* I41/amd TiO2(112) on I4/mmm Cs2HgO2(110): r2SCAN+rVV10 with HSE06 band edges valence band offset of TiO2 with respect to Cs2HgO2 -2.73 eV, conduction band offset of TiO2 with respect to Cs2HgO2 -2.54 eV
* P42/mnm RuO2(100) on F-43m CdSe(110): r2SCAN+rVV10 (remark: this method failed a lab check: work of separation) separation work 0.80 J m-2